DFT results

| crystal | space group | method | remark | effective mass of electrons [m_e] |
|---|---|---|---|---|
| YGaN₂ | I4̄2d, tetragonal | DFT (r2SCAN) | doubtful | 0.62 |